1. Hf3TaMo4C8 in P63/mmc, compare: mixture: RPBE against the same mixture relaxed again energy above the competing-phase mixture (RPBE) 34 meV/atom